Computed values

GGA-PBEsol gives an anatase TiO$_{2}$ supercell of 12 formula units with 2 Ti replaced by Y and 1 O vacancy (lowest in energy of the arrangements tried, relaxed to σ$_{ij}$ = 0, P1 space group, ideal anatase frame with a ≤ b, one domain, fixed-strain response at 0 K) (remark: the same calculation in r2SCAN+rVV10 missed its lab check; the cell is polar, so this may be a frozen ferroelectric's response) an avg. static dielectric constant κ of 33.8, a total (electronic + ionic) dielectric constant along a of 50.1, a static dielectric tensor component ε$_{bb}$ of 28.0 and a static permittivity parallel to the c axis of 23.2. LDA gives polar orthorhombic (Pca21) Hf0.5Zr0.5O2 with N on 3.12% of the anion sites and compensating vacancies on 1.56% of the O sites ((001) film at 0% biaxial strain, one quasi-random Hf16Zr16O61N2 cell) (remark: not checked against measurements) an orientationally averaged static dielectric constant, clamped cell of 22.6, a film k value (static, out-of-plane, fixed strain) of 23.5, a mean optical dielectric constant of 5.42, a static k value along the long a-axis at fixed strain of 20.1, a static relative permittivity ε$_{r}$ along the b axis at constant strain of 24.2 and a static dielectric constant parallel to the polarization axis c at constant strain of 23.5.